Calculated properties

With rev-vdW-DF2, we obtain for the band of the Si-O stretch of OH bonded to Si and Zr (one mode per cell) at the reacting site after the step O-SiMe3* + ZrCl4 → O-ZrCl3* + SiMe3Cl (earlier: SiMe3(NMe2) binds at O-H and loses NMe2 as HNMe2) on α-cristobalite SiO2(101) with 4.9 single silanols per nm² (1.6 nm² cell) (remark: not checked against measurements; the product may have lower forms; less sure, as it couples to atoms that were held) an out-of-plane IR intensity per cell of 26 km/mol.
Calculations on the band of the C-H stretch of CH2 bonded to C and three Mo (the lower in wavenumber of 2 such; one mode per cell) at the reacting site after the step Et* → CH2=CH2* + H* (earlier: Et is adsorbed alone) on bare Mo(110) (1.1 nm² cell) with PBEsol (remark: not checked against measurements; the product may have lower forms) yield an out-of-plane IR intensity per cell of 0.6 km/mol.
With rev-vdW-DF2, we obtain for the band of the C-H stretch of CH bonded to two C and Ru (4 modes per cell) at the reacting site before the step C5H5* + H* → CpH (earlier: CpH dissociates at a bond to H) on clean Ru(0001) surface (lateral cell size 1.0 nm²) (remark: not checked against measurements) an out-of-plane IR intensity per cell of 0.1 km/mol.
Calculations on the band of the rock of NH2 bonded to Si (the higher in wavenumber of 2 such; 4 modes per cell) at the reacting site after the step N-MoF5* + N2H4 → N-MoF4(NHNH2)* + HF (earlier: MoF6 binds at N-H and loses F as HF; one surface proton had also moved) on β-Si3N4(0001) with surface densities of 6.0 nm⁻² for NH2 and 6.0 nm⁻² for NH (lateral cell size 1.5 nm²) with rev-vdW-DF2 (remark: not checked against measurements; the product may have lower forms) yield an out-of-plane IR intensity per cell of 29 km/mol.
Calculations on the band of the C-C stretch of CH3 bonded to C (mixed with the N-C stretch of CH2 bonded to C and N; the lower in wavenumber of 2 such; one mode per cell) at the reacting site after the step O-H* + Hf(NEtMe)4 → O-Hf(NEtMe)3* + HNEtMe on OH/H-terminated Si(100)-(2×1) (one of each per dimer, all OH on the same side of the dimer row) (lateral cell size 1.2 nm²) with PBEsol (remark: not checked against measurements; the product may have lower forms) yield an out-of-plane IR intensity per cell of 0.0 km/mol.
Calculations on the band of the bend of OH bonded to two Hf (the highest in wavenumber of 4 such; 3 modes per cell) at the reacting site before the step O-H* + (O)2HfCl2* → (O)3HfCl* + HCl (earlier: HfCl4 binds at O-H and loses Cl as HCl, then the grafted group loses Cl as HCl to another O-H; one surface proton had also moved) on hydroxylated m-HfO2(001) with 7.6 bridging OH/nm² (lateral cell size 1.1 nm²) with rev-vdW-DF2 (remark: not checked against measurements) yield an out-of-plane IR intensity per cell of 0.4 km/mol.
With PBEsol, we obtain for the band of the O-H stretch of OH bonded to Ga (one mode per cell) at the reacting site before the step O-SiH3* + H2O → O-SiH2(OH)* + H2 (earlier: SiH3(NiPr2) binds at O-H and loses NiPr2 as HNiPr2) on InGaZnO4 (amorphous, surface OH: 6.9 nm⁻²) (lateral cell size 1.2 nm²) (remark: not checked against measurements; one small patch, and a learned potential made the glass) an out-of-plane IR intensity per cell of 4.3 km/mol.
Calculations on the band of the S-H stretch of SH bonded to Ge (one mode per cell) at the reacting site after the step H2S(g) → SH* + H* (at two bonded surface atoms (bare Ge and bare Ge)) on otherwise H-passivated (110) surface of Ge (lateral cell size 1.4 nm²) with rev-vdW-DF2 (remark: not checked against measurements; the product may have lower forms) yield an out-of-plane IR intensity per cell of 0.1 km/mol.